First-principles data

We ran DFT-PBE on rhombohedral MoVC2 (R-3m, No. 166) (remark: doubtful: it includes the strain energy of another functional's geometry) and found that its formation energy is -0.23 eV/atom.